transition state for gas-phase ligand exchange between SiH2Cl2 and Al(C2H5)3 to give SiHCl2CH2CH3 and AlH(C2H5)2, on the singlet potential energy surface
functional: ωB97X-D3(BJ)
magnitude of the imaginary frequency: 115 cm-1
Si-Al distance (additional bond between the two reactants): 2.59 Å
Si-Al Mayer bond order (additional bond between the two reactants): 0.29
total Hirshfeld charge on the first reactant's atoms: -0.13 e

surface reaction AlH2I* → AlHI* + H* on the Al-terminated γ-TiAl(110) surface
functional: optB88-vdW//rev-vdW-DF2
remark: the same calculation in rev-vdW-DF2 missed its lab check
energy of the transition state relative to the gas-phase reactant: -2.03 eV